Simulation summary

Task: estimate the r2SCAN, against HSE06's band edges result for a P_S center in rhombohedral ZnAlPS (R3m, rhombohedral).
Answer: acceptor level position above E_v 0.51 eV and depth of the deepest CTL from the closest band edge 0.51 eV